| formula | space group | case | method | remark | lowest-formation-energy charge state in the dislocation core, E_F at midgap [e] | lowest-formation-energy charge state in the bulk crystal, E_F at midgap [e] | +1/0 charge-state transition energy at the dislocation core, referenced to the bulk valence band edge [eV] | ε(+2/+1) − E_VBM in the bulk [eV] | ε(+1/0) − E_VBM in the bulk [eV] |
|---|---|---|---|---|---|---|---|---|---|
| silicon (Si) | Fd-3m | interstitial Zn at the perfect screw dislocation, Burgers vector 1/2⟨110⟩, line along ⟨110⟩, core structure: glide set, reconstructed with a double period, one defect per 15.4 Å of line | HSE06 on r²SCAN geometries | not checked against measurements | 0.00 | 1 | 0.29 | 0.34 | 0.74 |